crystal, space group, case, method, remark, surface energy γ [J/m^2]
InVSe2, P-6m2, "(11-20) surface, 4.9 Å film", HISS, doubtful: it includes the strain energy of another functional's geometry, 0.60
FrAuI2Cl, I4/mmm, "(100) surface, 12.2 Å film", PET-MAD-S 1.6 (machine-learned potential), -, 0.21
(110)-oriented Zr4FeGa surface, P4/mcc, 9.1 Å thick film, HSE06, doubtful: it includes the strain energy of another functional's geometry, 1.47
(11-20)-oriented V3PO7 surface, R3m, 8.0 Å thick film, HSE06, -, 1.52
(100)-oriented SrNiGa3 surface, I4mm, 4.3 Å thick film, r²SCAN+rVV10, -, 1.16
(100)-oriented Zr6AuAg surface, I4/mmm, 9.0 Å thick film, r2SCAN, -, 1.69
(11-20)-oriented Cd2Zn2S3Se surface, R3m, 6.0 Å thick film, HISS, doubtful: it includes the strain energy of another functional's geometry, 0.46
(100)-oriented LaRu2SiAs surface, I4mm, 6.3 Å thick film, HSE06, doubtful: it includes the strain energy of another functional's geometry, 2.00
Th2Ge, I4/mcm, "(101) surface, 11.6 Å film", r2SCAN, -, 1.36
(110)-oriented LaRhGe surface, I41md, 6.1 Å thick film, HSE06, doubtful: it includes the strain energy of another functional's geometry, 0.97
(110)-oriented Cs2TlMnCl6 surface, Fm-3m, 11.2 Å thick film, PBEsol, -, 0.17
(11-20)-oriented SrMnTeO6 surface, P312, 7.6 Å thick film, PBEsol, -, 1.25